DFT results

formula & symmetry & system & theory & remark & result \\
\hline
cubic Y2O3 & Ia-3 & Si on Y's site next to a vacancy of Y, charge -1, spin 1/2, on the Y site with 6 O at a mean 2.28 Å and the Y site with 6 O at a mean 2.28 Å, about C1 symmetry, nucleus: O with 2 Y at 2.19 to 2.21 Å, with the most spin & r²SCAN on HSE06 geometries & this charge is never the stable one & oxygen-17 quadrupole coupling constant (QCC) -15.2 MHz; net spin within the atom's Voronoi cell 0.853 electrons \\
baddeleyite-type HfO2 & - & Sc_Hf-C_O complex, charge 0, spin 1/2, on the O site with 3 Hf at a mean 2.08 Å, about C1 symmetry, nucleus: O with 4 Hf at 2.11 to 2.27 Å, 2.55 Å from the atom with the most spin & DFT-HSE06 & the sign means little, as η is near 1 & oxygen-17 quadrupole coupling constant (QCC) -1.09 MHz; EFG asymmetry parameter η 0.97 \\
A-La2O3 & - & Y_La center, charge +1, spin 1/2, about C1 symmetry, nucleus: O with 5 La at 2.77 to 2.85 Å, 1 Y at 2.92 Å and 6 O at 2.96 to 3.14 Å, with the most spin & r²SCAN on HSE06 geometries & - & oxygen-17 quadrupole coupling constant (QCC) -12.7 MHz; net spin within the atom's Voronoi cell 0.698 electrons \\
monoclinic ZrO2 & P21/c & Mg on Zr's site next to Nb on Zr's site, charge -2, spin 1/2, about C1 symmetry, nucleus: O with 1 Nb at 2.00 Å, 1 Zr at 2.00 Å and 1 Mg at 2.04 Å, 2.0 Å from the atom with the most spin & r²SCAN on HSE06 geometries & - & oxygen-17 quadrupole coupling constant (QCC) 1.50 MHz; net spin within the atom's Voronoi cell 0.010 electrons \\
ordered Hf0.5Zr0.5O2 & No. 7 & Sc_Hf-N_O complex, polar orthorhombic phase, Hf and Zr in alternate (001) planes, charge +3, spin 1/2, on the O site with 2 Hf and 1 Zr at a mean 2.11 Å, about C1 symmetry, nucleus: O with 2 Hf at 2.12 to 2.21 Å and 2 Zr at 2.14 to 2.30 Å, 2.53 Å from the atom with the most spin & r²SCAN on HSE06 geometries & - & oxygen-17 quadrupole coupling constant (QCC) -1.32 MHz; net spin within the atom's Voronoi cell 0.020 electrons \\
monoclinic Ga2O3 & - & V_Ga-S_O complex, charge 0, spin 1/2, on the Ga site with 4 O at a mean 1.84 Å and the O site with 3 Ga at a mean 1.87 Å, about C1 symmetry, nucleus: O with 3 Ga at 1.92 to 1.98 Å, 2.4 Å from the atom with the most spin & r²SCAN on HSE06 geometries & a lower, rearranged state exists; the sign means little, as η is near 1 & oxygen-17 quadrupole coupling constant (QCC) -1.25 MHz \\
hafnon (HfSiO4) & - & V_O-La_Hf complex, charge 0, spin 1/2, about Cs symmetry, nucleus: O with 1 Si at 1.62 Å and 2 Hf at 2.13 to 2.29 Å, 1.62 Å from the atom with the most spin, mean of 2 alike & r²SCAN on HSE06 geometries & this charge is never the stable one & oxygen-17 quadrupole coupling constant (QCC) -2.85 MHz; net spin within the atom's Voronoi cell 0.060 electrons \\
InGaZnO4 (indium gallium zinc oxide) & No. 10 & N_O-N_O complex, Ga and Zn ordered in rows, charge -1, spin 1/2, on the O site with 2 Ga and 2 Zn at a mean 2.03 Å and the O site with 2 Ga and 2 Zn at a mean 2.03 Å, about C1 symmetry, nucleus: O with 1 Ga at 1.84 Å and 2 Zn at 1.92 to 2.02 Å, 2.83 Å from the atom with the most spin & DFT-HSE06 & the sign means little, as η is near 1 & oxygen-17 quadrupole coupling constant (QCC) 3.76 MHz; EFG asymmetry parameter η 0.91 \\
alpha-Al2O3 & - & Ir_Al center, charge +2, spin 1, about C1 symmetry, nucleus: O with 3 Al at 1.88 to 2.04 Å and 1 Ir at 1.95 Å, 1.95 Å from the atom with the most spin & PBEsol on HSE06 geometries & the sign means little, as η is near 1 & oxygen-17 quadrupole coupling constant (QCC) -4.86 MHz \\
rutile GeO2 & - & V_O-F_O complex, charge 0, spin 1/2, about C2v symmetry, nucleus: O with 3 Ge at 1.87 to 1.92 Å, 4.44 Å from the atom with the most spin, mean of 2 alike & r²SCAN on HSE06 geometries & - & oxygen-17 quadrupole coupling constant (QCC) 7.73 MHz; net spin within the atom's Voronoi cell 0.004 electrons \\
anatase TiO2 & I41/amd & N on O's site next to N on O's site, charge +1, spin 1/2, about Cs symmetry, nucleus: O with 3 Ti at 1.93 to 1.95 Å, 3.08 Å from the atom with the most spin, mean of 2 alike & r²SCAN on HSE06 geometries & this charge is never the stable one & oxygen-17 quadrupole coupling constant (QCC) -0.86 MHz; net spin within the atom's Voronoi cell 0.007 electrons \\
wurtzite ZnO & P63mc & Cu on Zn's site next to Li on Zn's site, charge -1, spin 1/2, about Cs symmetry, nucleus: O with 3 Zn at 1.95 to 1.96 Å and 1 Cu at 2.00 Å, 2.0 Å from the atom with the most spin & DFT-HSE06 & the sign means little, as η is near 1 & oxygen-17 quadrupole coupling constant (QCC) -0.83 MHz; EFG asymmetry parameter η 0.92 \\